Pr₄GaSe₃ (R3̄m), spin-orbit: if heavy by linear response in r2SCAN → total EPC strength 0.53
LaCuSb₂ (P4/nmm) by linear response in PBEsol → total EPC strength 0.42
TiNiSi-type ScRuSi, spin-orbit: if heavy by linear response in r2SCAN → total EPC strength 0.65
Nb₃MoSe₈ (Pm) by linear response in PBEsol → total EPC strength 1.25
La₂Ag₅Cd₅ (Pmmm) by linear response in r2SCAN → total EPC strength 0.49
MAX-phase Zr₂InN by linear response in r2SCAN → total EPC strength 0.41
Nd₂Pt₃Sn₅ (Cmc2₁) by linear response in r2SCAN → total EPC strength 0.40
Zr₆CoAs₂ (P6̄2m) by linear response in r2SCAN → total EPC strength 0.52